{"formula": "C13H23N3O3", "sg": "P1", "xc": "r2SCAN+rVV10", "electron density of states mass [m_e]": 8.3, "effective density of conduction states at 300 K [per cm³]": 6e+20, "distance to the next conduction band [eV]": 0.19, "hole mass [m_e]": 8.2, "hole density of states mass [m_e]": 8.5, "effective density of valence states at 300 K [per cm³]": 6.2e+20}
{"formula": "TlCu2Te2", "sg": "I4/mmm", "xc": "r2SCAN", "remark": "metallic, and in good metals electrons carry most of the heat", "bulk over shear modulus": 2.59, "longitudinal sound speed [km/s]": 2.64, "transverse sound speed [km/s]": 1.33, "mean sound speed [km/s]": 1.49, "Debye temperature [K]": 152, "minimum lattice thermal conductivity [W/(m K)]": 0.34}
{"formula": "La5NiZn2", "sg": "Pbam", "xc": "r2SCAN", "magnetic moment [μB/atom]": 0.00}
{"formula": "SrP5", "sg": "P21/m", "xc": "r2SCAN", "formation energy [eV/atom]": -0.49}
{"formula": "C10H6N2S2", "sg": "C2/c", "xc": "r2SCAN+rVV10", "electron density of states mass [m_e]": 1.2, "effective density of conduction states at 300 K [per cm³]": 3.5e+19, "distance to the next conduction band [eV]": 0.66, "hole mass [m_e]": 2.9, "hole density of states mass [m_e]": 5.5, "effective density of valence states at 300 K [per cm³]": 3.2e+20}
{"formula": "InAl2SnS6", "sg": "C2/c", "xc": "r2SCAN", "nearest neighbours (Al–S) [Å]": 2.24, "nearest neighbours (In–S) [Å]": 2.57, "nearest neighbours (Sn–S) [Å]": 2.61}
{"formula": "Cu2Fe3Sn(PO4)6", "sg": "P1", "xc": "r2SCAN+U", "electrons per atom (filled shells, Cu 3d)": 9.2, "band centre from the valence band top (filled shells, Cu 3d) [eV]": -3.55, "electrons per atom (filled shells, Fe 3d)": 5.6, "band centre from the valence band top (filled shells, Fe 3d) [eV]": -5.60, "electrons per atom (filled shells, Sn 5s)": 0.6, "band centre from the valence band top (filled shells, Sn 5s) [eV]": -8.45}
{"formula": "Tl3Zn2NiF9", "sg": "P-3m1", "xc": "r2SCAN+U", "quadrupole coupling size (Ni) [MHz]": 0.038, "highest NQR line (Ni) [MHz]": 0.019}